DFT results

CCSD(T)//ωB97X-D3(BJ) gives the gas-phase dissociation CpH → C5H5 (SMILES [C]1=CCC=C1) + H (parent molecule: cyclopentadiene) (remark: not checked against measurements) a D_0 of 4.93 eV.